Crystal; Space group; Case; Theory; Remark; Result
UTiNb2O10; Fddd; -; r2SCAN; -; "average second-order on-site IFC of U atoms 681 N/m; average second-order on-site IFC of Ti atoms 302 N/m; average second-order on-site IFC of Nb atoms 580 N/m; average second-order on-site IFC of O atoms 230 N/m"
HgCd5O6; C2/m; electrons as charge carriers; r2SCAN + spin-orbit coupling; The undoped crystal's own electrons and holes change the coefficient by 10 μV/K or more up to 10²⁰ per cm³ at 300 K, up to 10²⁰ at 600 K and up to 10²⁰ at 900 K, and the second set's often at heavier doping and lower temperature too. Those values, of which some even have their sign reversed, hang on the overlap, and on giving electrons and holes the same relaxation time. r2SCAN can close a real gap; "900 K Seebeck coefficient when doped to 1e+18 carriers per cubic centimeter -1 μV K⁻¹; 900 K Seebeck coefficient when doped to 1e+19 carriers per cubic centimeter -2 μV K⁻¹; 900 K Seebeck coefficient when doped to 1e+20 carriers per cubic centimeter -17 μV K⁻¹"
Cu2HgSiTe2Se2; C2; -; HSE06 + spin-orbit coupling; -; "intrinsic carrier concentration at 600 K 5.7e+15 cm^-3; intrinsic carrier concentration at 900 K 1.8e+17 cm^-3"
YAgS2; P3m1; -; r2SCAN; -; "silver phonon band centre 64 cm⁻¹; yttrium phonon band centre 139 cm⁻¹; sulfur phonon band centre 233 cm⁻¹"
YPt2Si2; P4/nmm; -; r2SCAN; -; "vibrational free energy F_vib at T = 50 K 35 meV/atom; vibrational free energy F_vib at T = 100 K 31 meV/atom; vibrational free energy F_vib at T = 200 K 12 meV/atom; vibrational free energy F_vib at T = 298 K -17 meV/atom; vibrational free energy F_vib at T = 600 K -149 meV/atom; vibrational free energy F_vib at T = 1000 K -382 meV/atom"
Ba2GeSi3O10; P21; -; r2SCAN; -; "barium phonon band centre 93 cm⁻¹; germanium phonon band centre 303 cm⁻¹; silicon phonon band centre 594 cm⁻¹; oxygen phonon band centre 487 cm⁻¹"
Ta3O7F; Cmmm; -; r2SCAN; -; cohesive energy with SOC 7.09 eV/atom
Ca2HfZrN4; P2/m; -; r2SCAN + spin-orbit coupling; The undoped crystal's own electrons and holes change the coefficient by 10 μV/K or more up to 10¹⁸ per cm³ at 900 K, and the second set's often at heavier doping and lower temperature too. Those values hang on the gap, and on giving electrons and holes the same relaxation time. r2SCAN usually makes a gap too narrow. HSE06 gives these bands a gap of 1.37 eV; "undoped electrical conductivity over relaxation time along the best-conducting direction at 600 K 0.0027 ×10¹⁸ per Ω m s; undoped electrical conductivity over relaxation time along the best-conducting direction at 900 K 0.071 ×10¹⁸ per Ω m s; σ2/τ (undoped, 600 K) 0.0026 ×10¹⁸ per Ω m s; σ2/τ (undoped, 900 K) 0.069 ×10¹⁸ per Ω m s; σ/τ (no doping, third principal direction, T = 600 K) 0.0020 ×10¹⁸ per Ω m s; σ/τ (no doping, third principal direction, T = 900 K) 0.055 ×10¹⁸ per Ω m s"